First-principles data

BuSH adsorbed on amorphous SiO2 with 4.1 OH per nm², coverage 0.69 per nm², intact; HSE06-D3//r2SCAN+rVV10 (remark: the same calculation in r2SCAN+rVV10 missed its lab check; one small patch, and a learned potential made the glass; the surface is metastable, as it has a lower form); adsorbate binding energy E_b (more negative = stronger binding) -1.03 eV
AlN (aluminum nitride) (P6₃mc, No. 186), ordered alloy formed by replacing 1 out of every 8 Al atoms with In, wurtzite, charge-neutral Al₇InN₈ supercell, space group P3m1, uniaxial tension along [0001], other stress components relaxed; RPBE (remark: not checked against measurements; earlier instabilities weren't tested); ideal tensile strength σ_ideal at the first Cauchy stress maximum 29.9 GPa; engineering tensile strain at peak stress 12.5 %; change in ideal tensile strength relative to the pure host -15.7 %
Al7ScN8 (Cm), scandium-site sodium, ordered phase of the alloy; r2SCAN with HSE06 band edges + a polaron self-interaction correction (remark: such peaks were too low in GaN); photoluminescence peak energy for radiative recombination of a conduction-band electron with the defect in charge state -1 2.27 eV
amorphous In-Ga oxide (In:Ga = 1:1), O atom (bonded to 2 In and 2 Ga at 1.85 to 2.35 Å), defect-free, quenched sample 2; LAK on r2SCAN geometries (remark: such values missed their lab check; a learned potential made the glass); nuclear quadrupole coupling constant C_Q of ¹⁷O -1.93 MHz